We ran N12 on AlCoMn₂ in F4̄3m, No. 216 (+0.75% biaxial strain in the (110) plane) (remark: doubtful) and found that its maximum spin magnetic moment on a single atom is 2.158 μB, its strain-induced change in total energy is 1.538 meV per atom and its average in-plane stress (tensile positive) is 3.130 GPa. We ran HSE06 on FeGeLi₂Se₄ in Pmn2₁, No. 31 and found that its maximum spin magnetic moment on a single atom is 3.484 μB.